Simulation summary

crystal  space group  case  method  remark  result
monoclinic HfO2  P2_1/c, #14  Y substituting for Hf  DD-RSH-CAM  -  distance from the Y atom to its nearest neighbour, O (charge +1) 2.16 Å; displacement of the Y atom from the lattice site (charge +1) 0.19 Å; distance from the Y atom to its nearest neighbour, O (charge -1) 2.15 Å; displacement of the Y atom from the lattice site (charge -1) 0.04 Å
β-Si3N4(0001) termination carrying 6.0 NH2 + 6.0 NH per nm²  -  C atom (in C10H14IrO4; bonded to O and 2 C; one of 4 alike) of the adsorbed product of the step N-H* + Ir(acac)3 → N-Ir(acac)2* + Hacac, at a coverage of 0.67/nm²  r2SCAN on r2SCAN+rVV10 geometries  the product may have lower forms  Bader charge of C (ground state) 0.74 e; range of the initial-state C 1s shifts over the like atoms (highest less lowest) 0.21 eV